Task: estimate the HSE06 result for Ca$_3$MoO$_6$ (R$\bar{3}$, #148) (remark: without LO-TO splitting).
Answer: highest Γ-point phonon frequency 801 1/cm